First-principles data

Compound & Symmetry & System & Functional & Remark & Result \\
\hline
tetragonal HfSiTe & P4/nmm & iodine-on-tellurium substitution (I(Te)), 1 in 8 & rev-vdW-DF2 & doubtful: it includes the strain energy of another functional's geometry & substitution energy 0.01 eV \\
C54 TiSi2 & Fddd & gallium-on-silicon substitution (Ga(Si)), 25% Ga & LAK & - & density of states within about 0.4 eV of the Fermi level 0.470 states/eV per atom \\
monoclinic Al4P3As & Cm & (010) surface plane, 3.9 Å film & HSE06@PBE & - & electron affinity 3.42 eV \\
orthorhombic W2MoSi6 & Fmmm & - & PBEsol & - & volume 13.4 Å³/atom \\
Bi & - & film with its surfaces parallel to the (11-20) planes, about 12 Å thick & PBEsol & - & work function 4.30 eV \\
orthorhombic Al2GaPAs2 & Imm2 & - & PET-OMat-S (machine-learned potential) & - & volume 22.7 Å³/atom \\
Ga3Al3N2P4 & Cm & - & LDA & - & formation energy -0.49 eV/atom \\
orthorhombic ZrTiN2 & Pmmn & - & PET-OMAD-S (machine-learned potential) & - & formation energy -1.92 eV/atom \\